Simulation summary

Zr₄Y₂O₁₁ in #8 was studied in DFT (r2SCAN), where its magnetization M equals 0.00 μB/atom. Within DFT (r2SCAN), In2O3 in P42/nmc is found to have a magnetization M of 0.00 μB/atom. IrMgBa₄Li₂O₆F₆ in #139 was studied in r2SCAN+rVV10, where its magnetization M equals 0.00 μB/atom. Within r2SCAN+rVV10, Bi₃Ni₃Ti₂ in #83 is found to have a magnetization M of 0.00 μB/atom. barium manganese arsenide in #139 was studied in r2SCAN+rVV10, where its magnetization M equals 0.00 μB/atom. Within DFT (r2SCAN), Fe₄MoTa in #186 is found to have a magnetization M of 1.71 μB/atom. BiB₂Se₆ in #14 was studied in r2SCAN+rVV10, where its magnetization M equals 0.00 μB/atom. NiCr3O6 in Pc was studied in r2SCAN+U, where its magnetization M equals 0.00 μB/atom. Within DFT (r2SCAN), Ba2HfReN5 in P21/c is found to have a magnetization M of 0.00 μB/atom. Bi₂ZnAgNi in #129 was studied in r2SCAN+rVV10, where its magnetization M equals 0.00 μB/atom. Within DFT (r2SCAN), K2O in Fddd is found to have a magnetization M of 0.00 μB/atom. AlFeSi in #99 was studied in DFT (r2SCAN), where its magnetization M equals 0.00 μB/atom. Within hybrid DFT (HSE06), Ac4Ni4PtHf4Sn3Sb2F10 in P3m1 is found to have a magnetization M of 0.00 μB/atom. Within r2SCAN+rVV10, AlLiHO in #10 is found to have a magnetization M of 0.00 μB/atom. MoCu₃O₆ in #14 was studied in DFT (r2SCAN), where its magnetization M equals 0.10 μB/atom. MnTi₂Sc in #12 was studied in DFT (r2SCAN), where its magnetization M equals 0.00 μB/atom.